the cesium aluminum vanadium telluride Cs2AlVTe4 (space group #5) was studied in hybrid DFT (HSE06), where its electron effective mass m* equals 1.77 m₀.
Li2ZrI6 (space group R-3) was studied in rVV10, where its incompressibility equals 17 GPa.
sodium aluminum hydride (space group #63) was studied in GAM, where its G_Hill equals 7.04 GPa, its isotropic Young's modulus in the Voigt–Reuss–Hill (VRH) scheme equals 17.93 GPa, its VRH Poisson's ratio equals 0.274, its isotropic aggregate V_P equals 4.643 km s⁻¹ and its transverse sound velocity v_t of the polycrystalline aggregate equals 2.589 km s⁻¹.
the Y-Ag-Al compound YAgAl (space group #189) was studied in DFT-PBEsol, where its C33 equals 111.9 GPa, its C44 equals 56.26 GPa, its VRH Poisson's ratio equals 0.312, its isotropic aggregate V_P equals 4.768 km s⁻¹, its transverse sound velocity v_t of the polycrystalline aggregate equals 2.490 km s⁻¹ and its elastic Debye temperature θ_D equals 302.3 K.
Sn3SbO4F3 (space group #146) was studied in DFT-PBEsol, where its heat of formation equals -1.65 eV/atom.
the barium cadmium fluoride BaCdF4 (space group #36) was studied in DFT-PBEsol (remark: without LO-TO splitting), where its highest-frequency Γ mode without LO–TO splitting equals 425 cm⁻¹.
the Co-Pd compound Co5Pd (space group #164) (at 5 GPa) was studied in DFT (r2SCAN), where its unit-cell edge length a equals 2.532 angstrom, its lattice constant c equals 12.28 angstrom, its ρ_calc equals 9.770 g cm⁻³, its average nearest-neighbor distance equals 2.458 angstrom, its shortest Co–neighbor distance in the first coordination shell equals 2.436 angstrom and its largest Co–ligand distance in the first coordination shell equals 2.637 angstrom.
the Zr-Mo-Cu compound Zr2MoCu (space group #225) was studied in r²SCAN+rVV10+SOC, where its heat of formation equals -0.06 eV/atom.
Within DFT (LDA), the magnesium silver gallium selenide Mg2AgGaSe4 (space group #121) (+3.38% shear strain between [100] and [001]) is found to have a theoretical band-gap energy of 1.17 eV.
the Mg-Hf-Ga compound MgHfGa2 (space group #123) was studied in MS2, where its atomic volume equals 17.4 Å³ per atom.
Within DFT-PBEsol, the francium gold copper sulfide FrAu2CuS2 (space group #12) (remark: without LO-TO splitting) is found to have a highest-frequency Γ mode without LO–TO splitting of 397 cm⁻¹.
Within WC, the Sc-Pd-Cu compound Sc2PdCu (space group #123) is found to have a density of states within about 0.2 eV of the Fermi energy of 0.782 states/eV per atom and a ⟨v_F⟩ of 4.666 10⁵ m/s.